First-principles data

With transition-state theory on optB88-vdW//r2SCAN+rVV10, we obtain for the reaction Mo(NMe2)4 → C8H23MoN4* + H* (by C-H scission; Mo(NMe2)4 = tetrakis(dimethylamido)molybdenum) at a full inhibitor layer of bis(dimethylamino)dimethylsilane (bound by SiMe2(NMe2)2 → SiC4H12N* + C2H6N*; 1.3 per nm²) on clean (110) facet of W (at a gas pressure of 10 Pa, in a 1.48 nm² simulation cell) (remark: not checked against measurements; with estimated vibrations) an Arrhenius parameter Ea for the rate constant from the adsorbed state at 250 °C of 1.69 eV, a log10(k/s⁻¹) from the adsorbed state at 250 °C of -7.6, a decadic logarithm of the reverse reaction rate constant, k in s⁻¹, at 250 °C of 4.6 and a lg of the reactive collision probability at the surface at 250 °C of -19.3.

With transition-state theory on HSE06-D3(BJ)//r2SCAN+rVV10, we obtain for the reaction OH* + FC6H4NH2 → C6H5FN* + H2O on SiOCH model surface of methylated a-SiO2 (2.8 Si-CH3/nm², 1.4 OH/nm²) (at a gas pressure of 10 Pa, in a 1.45 nm² simulation cell) (remark: r2SCAN+rVV10 missed its lab check on sticking probabilities; one patch of a glass that a learned potential made; the slab may have a lower form; with estimated vibrations) an Arrhenius parameter Ea for the rate constant from the adsorbed state at 250 °C of 1.79 eV, a log10(k/s⁻¹) from the adsorbed state at 250 °C of -5.3, a decadic logarithm of the reverse reaction rate constant, k in s⁻¹, at 250 °C of 2.0 and a lg of the reactive collision probability at the surface at 250 °C of -14.0.

With transition-state theory on rev-vdW-DF2//r2SCAN+rVV10, we obtain for the reaction [C2H3O2]* + AlMe2(OiPr) → Me* + [C2H3O2]AlMe(OiPr)* (AlMe2(OiPr) = isopropoxodimethylaluminium) at a full inhibitor layer of acetic acid (bound by AcOH → C2H3O2* + ½ H2; 7.6 per nm²) on bare Ru(0001) (1.57 nm² cell, gas at 10 Pa) (remark: not checked against measurements; with estimated vibrations) an Arrhenius parameter Ea for the rate constant from the adsorbed state at 250 °C of 1.88 eV, a log10(k/s⁻¹) from the adsorbed state at 250 °C of -5.1, a decadic logarithm of the reverse reaction rate constant, k in s⁻¹, at 250 °C of -1.7 and a log₁₀ of the forward reaction rate per surface site (s⁻¹) at 250 °C, back reaction ignored of -12.4.

With transition-state theory on optB88-vdW//r2SCAN+rVV10, we obtain for the reaction N-H* + MoCp2H2 → N-MoH2(C5H5)* + CpH (MoCp2H2 = bis(cyclopentadienyl)dihydridomolybdenum) at a full inhibitor layer of acetylacetone (enol) (bound by Hacac + NH2* → C5H7O2* + NH3; 3.4 per nm²), less one molecule per cell, on NH2/NH-terminated amorphous Si3N4 (4.3 NH2/nm², 4.3 NH/nm²) (at a gas pressure of 10 Pa, in a 1.16 nm² simulation cell) (remark: not checked against measurements; a spectator ligand has slipped on or left its metal; its edge-sharing tetrahedra may be unusually reactive; one patch of a glass that a learned potential made; the slab has a lower form; with estimated vibrations) an Arrhenius parameter Ea for the rate constant from the adsorbed state at 250 °C of 3.02 eV, a log10(k/s⁻¹) from the adsorbed state at 250 °C of -17.6, a decadic logarithm of the reverse reaction rate constant, k in s⁻¹, at 250 °C of 11.9 and a lg of the reactive collision probability at the surface at 250 °C of -26.8.

Calculations on the reaction Ru(tmm)(CO)3 → Ru(CO)3* + tmm* (Ru(tmm)(CO)3 = tricarbonyl(trimethylenemethane)ruthenium) at a full inhibitor layer of aniline (bound by aniline → C6H6N* + ½ H2; 5.4 per nm²), less one molecule per cell, on clean (111) facet of Cu (at a gas pressure of 10 Pa, in a 1.48 nm² simulation cell) with transition-state theory on rev-vdW-DF2//r2SCAN+rVV10 (remark: not checked against measurements; the top may be a constrained point on the way into the layer; with estimated vibrations) yield an Arrhenius parameter Ea for the rate constant from the adsorbed state at 250 °C of 2.94 eV, a log10(k/s⁻¹) from the adsorbed state at 250 °C of -15.0, a decadic logarithm of the reverse reaction rate constant, k in s⁻¹, at 250 °C of 4.4 and a log₁₀ of the forward reaction rate per surface site (s⁻¹) at 250 °C, back reaction ignored of -25.4.

With transition-state theory on optB88-vdW//r2SCAN+rVV10, we obtain for the reaction O-H* + TiCl4 → O-TiCl3* + HCl on amorphous HfO2 with 6.7 OH per 100 Å² of surface (at a gas pressure of 10 Pa, in a 1.19 nm² simulation cell) (remark: r2SCAN+rVV10 missed its lab check on sticking probabilities; includes a surface proton's move; one patch of a glass that a learned potential made; the adsorbed molecule has a nearly broken bond) an Arrhenius parameter Ea for the rate constant from the adsorbed state at 250 °C of 0.65 eV and a log10(k/s⁻¹) from the adsorbed state at 250 °C of 6.6.

With transition-state theory on rev-vdW-DF2//r2SCAN+rVV10, we obtain for the reaction OH* + H2 → H* + H2O on TiN(111) terminated by a full O overlayer where the next N plane would sit, with one H per three O (at a gas pressure of 10 Pa, in a 0.93 nm² simulation cell) (remark: r2SCAN+rVV10 missed its lab check on barriers) an Arrhenius parameter Ea for the rate constant from the adsorbed state at 250 °C of 2.63 eV, a log10(k/s⁻¹) from the adsorbed state at 250 °C of -14.8, a decadic logarithm of the reverse reaction rate constant, k in s⁻¹, at 250 °C of -2.8 and a lg of the reactive collision probability at the surface at 250 °C of -27.6.

With transition-state theory on ωB97M-V//r2SCAN+rVV10, we obtain for the reaction [C2H5S]* + Mo(CO)6 → [C2H5S]Mo(CO)5* + CO at a full inhibitor layer of ethanethiol (bound by EtSH + OH* → C2H5S* + H2O; 4.5 per nm²) on amorphous Al2O3 with 7.2 OH per nm² (1.11 nm² cell, gas at 10 Pa) (remark: not checked against measurements; one patch of a glass that a learned potential made; the slab has a lower form; with estimated vibrations) an Arrhenius parameter Ea for the rate constant from the adsorbed state at 250 °C of 1.20 eV, a log10(k/s⁻¹) from the adsorbed state at 250 °C of 1.2, a decadic logarithm of the reverse reaction rate constant, k in s⁻¹, at 250 °C of 7.0 and a lg of the reactive collision probability at the surface at 250 °C of -10.9.

With transition-state theory on ωB97M-V//r2SCAN+rVV10, we obtain for the reaction N-H* + Hf(OiPr)4 → N-Hf(OiPr)3* + iPrOH (Hf(OiPr)4 = tetraisopropoxohafnium) on AlN(0001) with 0.75 ML NH2 + 0.25 ML NH3 on the surface Al atoms (at a gas pressure of 10 Pa, in a 1.00 nm² simulation cell) (remark: r2SCAN+rVV10 missed its lab check on sticking probabilities; a lower path may exist; crowded by its periodic images; the polar slab has an unscreened field) an Arrhenius parameter Ea for the rate constant from the adsorbed state at 250 °C of 0.87 eV, a log10(k/s⁻¹) from the adsorbed state at 250 °C of 2.9, a decadic logarithm of the reverse reaction rate constant, k in s⁻¹, at 250 °C of 0.1 and a lg of the reactive collision probability at the surface at 250 °C of -3.7.